Computed values

cubic Au [Fm-3m], Ca solute atom at an Au lattice site, coherent TB on (111),, relative to its site in the bulk; r2SCAN (VASP) (remark: not checked against measurements); site energy (0.0 Å from the fault's middle, in hexagonal stacking) -0.022 eV; site energy (2.4 Å from the fault's middle, in cubic stacking) -0.024 eV; site energy (4.8 Å from the fault's middle, in cubic stacking) -0.005 eV
cubic Cu [Fm-3m], Ge impurity on the (100) surface, unreconstructed, with the step along [011], on the vicinal (9 -1 1) surface with terraces 11.4 Å wide, one Ge per 7.6 Å of step, relative to Ge in place of a top-layer Cu atom in the terrace's middle; r2SCAN+rVV10 on rescaled PBEsol geometries (remark: not checked against measurements); site energy (in place of a step-edge Cu atom) -0.19 eV; site energy (in place of a top-layer Cu atom at the step's foot) 0.21 eV; site energy (attached to the step as an adatom, with the extra Cu atom at the bulk's energy) 0.08 eV; site energy (as an adatom on the terrace, with the extra Cu atom at the bulk's energy) 0.39 eV